| Crystal | System | Method | Remark | Result |
|---|---|---|---|---|
| dissociation of adsorbed MoO2Cl2 into adsorbed MoO2Cl and Cl on Al-precovered Mo(110) (14.3 Al atoms per nm²) | surface cell area 1.12 nm² | harmonic transition-state theory on RPBE//rev-vdW-DF2 | it may split as it lands; may be too fast, as any rise to the separated fragments isn't counted | log10 of the forward rate constant in s⁻¹ (200 °C) 10.0; log10 of the forward rate constant in s⁻¹ (300 °C) 10.5; log10 of the forward rate constant in s⁻¹ (400 °C) 10.9 |
| CH3CH2CH2N(CH3)CH3* dissociating to CH3CHCH2N(CH3)CH3* + H* on Al/Cu-terminated θ-CuAl2(101) | - | harmonic transition-state theory on rev-vdW-DF2 | this method missed its lab check on barriers | log10 of the forward rate constant in s⁻¹ (200 °C) -3.1; log10 of the forward rate constant in s⁻¹ (300 °C) -0.4; log10 of the forward rate constant in s⁻¹ (400 °C) 1.5; log10 of the backward rate constant in s⁻¹ (300 °C, per site at unit coverages) 3.3; log10 of the reaction probability per collision from the gas (300 °C) -8.4 |
| CHCHCHCHCH* + O* → CHCHCCHCH* + OH* step on the (100) surface of Rh | - | harmonic transition-state theory on RPBE//rev-vdW-DF2 | - | log10 of the forward rate constant in s⁻¹ (200 °C, per site at unit coverages) 0.3; log10 of the forward rate constant in s⁻¹ (300 °C, per site at unit coverages) 2.6; log10 of the forward rate constant in s⁻¹ (400 °C, per site at unit coverages) 4.2; log10 of the backward rate constant in s⁻¹ (300 °C, per site at unit coverages) -1.9 |
| the reaction Al(CH3CH(CH2)CH3)* → Al* + CH3CH(CH2)CH3* on Al/Ru-terminated RuAl(110) | - | harmonic transition-state theory on RPBE//rev-vdW-DF2 | - | log10 of the forward rate constant in s⁻¹ (200 °C) -0.5; log10 of the forward rate constant in s⁻¹ (300 °C) 1.7; log10 of the forward rate constant in s⁻¹ (400 °C) 3.3; log10 of the backward rate constant in s⁻¹ (300 °C, per site at unit coverages) 8.4 |
| Ir(CO)2* → Ir(CO)* + CO* on Ir(100) | - | harmonic transition-state theory on optB88-vdW//rev-vdW-DF2 | the same calculation in rev-vdW-DF2 missed its lab check on barriers; DFT didn't follow the whole path | log10 of the forward rate constant in s⁻¹ (200 °C) 11.6; log10 of the forward rate constant in s⁻¹ (300 °C) 11.7; log10 of the forward rate constant in s⁻¹ (400 °C) 11.8; log10 of the backward rate constant in s⁻¹ (300 °C, per site at unit coverages) 9.7 |
| dissociation of adsorbed HCOOH to adsorbed COOH and H on Ru(10-15) with 1.8 preadsorbed acetylacetonate ligands per nm² | 1.69 nm² cell, acac: acetylacetonate | harmonic transition-state theory on rev-vdW-DF2 | this method missed its lab check on clean surfaces' barriers; the saddle is mainly another motion than the bond's breaking | log10 of the forward rate constant in s⁻¹ (200 °C) 11.4; log10 of the forward rate constant in s⁻¹ (300 °C) 11.8; log10 of the forward rate constant in s⁻¹ (400 °C) 12.0; log10 of the backward rate constant in s⁻¹ (300 °C, per site at unit coverages) 4.4 |
| the reaction Ni(CH2CHCH2)(Cp)* → Ni(cyclo[CCHCHCHCH])(CH2CHCH2)* + H* on Ni/Si-terminated NiSi(111) precovered with 7.8 Ni per nm² | 1.16 nm² cell | harmonic transition-state theory on RPBE//rev-vdW-DF2 | an adsorbed state may be short-lived; may be too fast, as any rise to the separated fragments isn't counted | log10 of the forward rate constant in s⁻¹ (200 °C) 5.3; log10 of the forward rate constant in s⁻¹ (300 °C) 6.6; log10 of the forward rate constant in s⁻¹ (400 °C) 7.5 |
| F abstraction from ZrF4* by adsorbed Al(N(CH3)2)3, giving Al(N(CH3)2)3F* and ZrF3*, on D023-structured ZrAl3(110) with Al termination | - | harmonic transition-state theory on optB88-vdW//rev-vdW-DF2 | the same calculation in rev-vdW-DF2 missed its lab check on barriers | log10 of the forward rate constant in s⁻¹ (200 °C, per site at unit coverages) -2.5; log10 of the forward rate constant in s⁻¹ (300 °C, per site at unit coverages) 0.3; log10 of the forward rate constant in s⁻¹ (400 °C, per site at unit coverages) 2.4; log10 of the backward rate constant in s⁻¹ (300 °C, per site at unit coverages) 8.7 |